Simulation summary

With r²SCAN, we obtain for MnTc$_3$O$_8$(1 1 1) surface [#21] a specific surface energy of 0.99 J m⁻².
Calculations on Sc$_2$BeC$_2$ [#139] with r²SCAN yield an E$_f$ of -0.50 eV/atom.
Calculations on Co$_3$SnSi [#62] with r²SCAN yield a cell volume per atom of 13.4 A^3/atom.
Calculations on CuVO2 [C2/m] with r²SCAN+U, by a search for non-collinear orders yield a net magnetisation with non-collinear spins allowed of 0.00 μB per formula unit.
With r²SCAN+rVV10, we obtain for Y$_2$Cu$_2$MgS$_5$ [#139] a net magnetic moment μ of 0.00 Bohr magnetons per atom.
With r²SCAN, we obtain for Sc$_3$HfIrPt$_3$BiSb$_3$(01$\bar{1}$1) surface [#160] (remark: may be polar) a specific surface energy of 1.55 J m⁻².
Calculations on zinc-blende magnesium selenide [#216] with a fit to the RPA's screening (on r²SCAN's bands) yield an inverse screening radius of 1.13 Å⁻¹.
With r²SCAN, we obtain for FeNiPd2As2 [P-4m2] a calculated band gap of 0.00 eV.
With r²SCAN, we obtain for half-Heusler YNiSb a bulk modulus B$_0$ of 98 GPa.
Calculations on CsCuGeS$_4$ [#136] with r²SCAN yield a net magnetic moment μ of 0.00 Bohr magnetons per atom.
With PBEsol+DMFT at 600 K with a fixed double counting, we obtain for ScCo$_2$Tl [#51] (double counting: fixed, kelvin: 600) a minimum of the magnetic-ion character at the VBM and at the CBM (DMFT, 0 if gapless or if the gap is set by a wide band) of 0.00 %.
With r²SCAN+rVV10, we obtain for Bi$_2$AlO$_5$ [#2] a calculated density of 8.34 g/cm^3, a signed distance to the hull of all other phases (positive above) of 56 meV per atom and an energy of cohesion of 4.76 eV/atom.
With AFQMC on cohesion (with the RPA's size correction), we obtain for BaHg$_2$(AsO$_4$)$_2$ [#12] an AFQMC atomization energy per atom of 3.87 eV/atom and a correlation fraction of the cohesive energy (E$_{coh}$^corr/E$_{coh}$) of 52 %.
Calculations on Li$_6$Tc$_3$N$_6$HF$_2$ [#193] with HSE yield a cell volume per atom of 9.5 A^3/atom.
With r²SCAN+rVV10, we obtain for NbSeO$_4$ [#25] an E$_f$ of -1.84 eV/atom.
With r²SCAN+rVV10, we obtain for VOSe [#12] a cell volume per atom of 16.1 A^3/atom.
Calculations on Mn$_2$RhSi [#119] with r²SCAN yield a net magnetic moment μ of 0.00 Bohr magnetons per atom.
Calculations on Ca$_3$Y$_2$P$_4$ [#63] with r²SCAN yield an E$_f$ of -1.51 eV/atom.
Calculations on K$_3$ZrSeBrF$_4$ [#107] with SCAN yield a net magnetic moment μ of 0.00 Bohr magnetons per atom.
Calculations on ZrTi$_2$N$_3$ [#71] with r²SCAN yield a bulk modulus B$_0$ of 275 GPa.
Calculations on Cd$_2$CoO$_4$ [#70] with r²SCAN yield an E$_f$ of -1.08 eV/atom.
With r²SCAN, we obtain for Zn$_9$Fe$_3$N$_8$ [#2] an E$_f$ of 0.04 eV/atom.
Calculations on Ta$_2$ON$_2$ [#29] with r²SCAN yield a cell volume per atom of 11.3 A^3/atom.
Calculations on Ta4FeSi [P4/mcc] with r²SCAN with spin-orbit coupling, self-consistent yield a magnetic anisotropy energy density K calculated self-consistently with r²SCAN of -3.11 MJ/m³ and a magnetocrystalline anisotropy energy per magnetic site in r2SCAN with self-consistent spin-orbit coupling of -1.862 meV.
With r²SCAN+U+rVV10, we obtain for Mg2MnSnO6 [R3] a highest magnetic moment on any atom of 2.65 μ_B, a magnetization of 0.34 T and an energy of the lowest non-ferromagnetic order relative to the ferromagnetic state of 3 meV per magnetic atom.
Calculations on Nb$_4$VTe$_4$ [#8] with r²SCAN yield a highest magnetic moment on any atom of 1.88 μ_B, a magnetization of 0.00 T and an energy of the lowest non-ferromagnetic order relative to the ferromagnetic state of -31 meV per magnetic atom.
With r²SCAN+rVV10, we obtain for YMg$_3$AsP$_2$ [#160] a calculated density of 3.38 g/cm^3, a signed distance to the hull of all other phases (positive above) of 58 meV per atom and an energy of cohesion of 3.90 eV/atom.
Calculations on CuMoO3 [C2/c] with r²SCAN yield a cell volume per atom of 15.4 A^3/atom.
Calculations on Cu$_2$Hg$_2$SiSe$_5$ [#20] with r²SCAN+rVV10 yield a cell volume per atom of 23.1 A^3/atom.
Calculations on Co2NbMoS6 [C2/m] with r²SCAN+rVV10 yield a net magnetic moment μ of 0.01 Bohr magnetons per atom.
Calculations on Pt$_2$GaAlTe$_5$ [#164] (non-spin-polarized) with r²SCAN+rVV10 yield a cell volume per atom of 25.4 A^3/atom.
With r²SCAN, we obtain for YSi$_5$ [#164] a net magnetic moment μ of 0.00 Bohr magnetons per atom.